First-principles data

film of Ta₂O₅(100) on WC(11-20) by r2SCAN+rVV10 (remark: an idealized interface; this method failed its lab check) -> inverse interface capacitance with relaxed ions -3.0 m²/F, added equivalent oxide thickness with relaxed ions -1.0 Å